Q: What does PBE give for the barium lutetium beryllium oxide Ba2Lu2Be2O7 (space group R-3m, No. 166)?
A: The ΔEf is -2.83 eV/atom.

Task: estimate the r2SCAN result for CuSi4P3 (space group Cm, No. 8).
Answer: ΔEf -0.18 eV/atom

Q: What does HSE06 give for the rubidium aluminum fluoride RbAlF4 (space group P4/mmm, No. 123)?
A: The ΔEf is -3.50 eV/atom.

Task: estimate the PBE result for CaSiH6 (space group C2/c, No. 15).
Answer: ΔEf -0.17 eV/atom

Q: What does r2SCAN give for the vanadium antimonide V5Sb4 (space group I4/m, No. 87) (no spin)?
A: The ΔEf is -0.17 eV/atom.

Task: estimate the r2SCAN result for intermetallic ThRhAl (space group Pnma, No. 62).
Answer: ΔEf -0.92 eV/atom

Task: estimate the r2SCAN result for the titanium oxide Ti2O (space group R3, No. 146).
Answer: ΔEf -1.97 eV/atom

Q: What does r2SCAN give for La4BiO4Br (space group C2/m, No. 12)?
A: The ΔEf is -3.14 eV/atom.

Task: estimate the LDA result for Cu2MgO4 (space group P-1).
Answer: ΔEf -1.31 eV/atom

Q: What does r²SCAN+rVV10 give for the aluminum chromium oxide AlCrO3 (space group R32, No. 155)?
A: The ΔEf is -2.90 eV/atom.

Q: What does r²SCAN+rVV10 give for the potassium lithium tungsten oxide KLiWO4 (space group P63, No. 173)?
A: The ΔEf is -2.39 eV/atom.

Q: What does HSE06 give for the potassium lutetium cadmium oxide K4Lu6CdO12 (space group P2/m, No. 10)?
A: The ΔEf is -2.81 eV/atom.

Q: What does PBE give for intermetallic Mg2PtCuIn2 (space group C2, No. 5)?
A: The ΔEf is -0.35 eV/atom.

Q: What does r²SCAN+rVV10 give for KGdGeSe4 (space group P21, No. 4)?
A: The ΔEf is -1.30 eV/atom.

Task: estimate the HSE06 result for Cu2AlBS4 (space group P-42m).
Answer: ΔEf -0.65 eV/atom

Q: What does r²SCAN+U give for LiFeSiO4 (space group Pc, No. 7)?
A: The ΔEf is -2.44 eV/atom.

Task: estimate the r2SCAN result for the rubidium barium manganese silicide Rb5Ba2MnSi2 (space group Amm2, No. 38).
Answer: ΔEf -0.19 eV/atom

Q: What does PBE give for LiCo6Ge4P2 (space group P6/mmm)?
A: The ΔEf is -0.36 eV/atom.

Q: What does r²SCAN+rVV10 give for the cadmium manganese iron sulfide Cd2Mn5Fe2S10 (space group P-1, No. 2)?
A: The ΔEf is -0.78 eV/atom.

Task: estimate the r²SCAN+U result for the lithium cobalt aluminum fluoride LiCoAlF6 (space group P312, No. 149).
Answer: ΔEf -3.22 eV/atom

Q: What does r2SCAN give for the lithium lanthanum sulfide LiLaS2 (space group P3m1, No. 156)?
A: The ΔEf is -2.08 eV/atom.

Task: estimate the r2SCAN result for intermetallic HfOsAl (space group Pnma, No. 62).
Answer: ΔEf -0.58 eV/atom

Q: What does PBE give for Ba2BiSbO6 (space group R-3, No. 148)?
A: The ΔEf is -2.01 eV/atom.

Q: What does r²SCAN+rVV10 give for NaAsSe2 (space group Cc, No. 9)?
A: The ΔEf is -0.64 eV/atom.

Q: What does r2SCAN give for the sodium barium nitride NaBa2N (space group P63/mmc, No. 194)?
A: The ΔEf is -0.43 eV/atom.

Q: What does r2SCAN give for intermetallic Y2Co3Al (space group P4332, No. 212)?
A: The ΔEf is -0.20 eV/atom.

Task: estimate the r2SCAN result for intermetallic NdPd2Au (space group P4/mmm, No. 123).
Answer: ΔEf -0.77 eV/atom

Q: What does PBE give for the potassium nickel antimonide K2NiSb2 (space group Cmcm, No. 63)?
A: The ΔEf is -0.34 eV/atom.

Task: estimate the r2SCAN result for the yttrium iridium boride Y2Ir5B4 (space group P4/mmm, No. 123).
Answer: ΔEf -0.55 eV/atom

Q: What does r²SCAN+rVV10 give for the barium gold oxide BaAu2O4 (space group I41/a, No. 88)?
A: The ΔEf is -1.26 eV/atom.

Q: What does r2SCAN give for intermetallic Mn4CuZnAl2 (space group P4/mmm, No. 123)?
A: The ΔEf is -0.15 eV/atom.

Q: What does r2SCAN give for Fe4NiP (space group Cmcm)?
A: The ΔEf is -0.12 eV/atom.